formula	system	theory	remark	BE(Sn 3d5/2) relative to E_vac of the surface prior to adsorption (single-line experimental calibration) [eV]
SiO2 (amorphous, 4.1 surface OH per nm²)	Sn atom (in Br2Sn; bonded to 2 Br, and to 2 O of the surface) of the adsorbed product of the step O-H* + O-SnBr3* → (O)2SnBr2* + HBr (earlier: SnBr4 binds at O-H and loses Br as HBr), adsorbate coverage of 0.69 per nm²	r2SCAN ΔSCF on r2SCAN+rVV10 geometries	its lab check passed, but had no case like this; one small patch, and a learned potential made the glass; the surface is metastable, as it has a lower form; its calibration, in a metal, may not carry over; the product may have lower forms	494.31